Computed values

Formula & Space group & Method & Total magnetic moment per atom [μB per atom] \\
\hline
La4SiBi2 & I-42d & r²SCAN+rVV10 & 0.23 \\
ScMn2Pd9 & P4/mmm & r²SCAN & 0.00 \\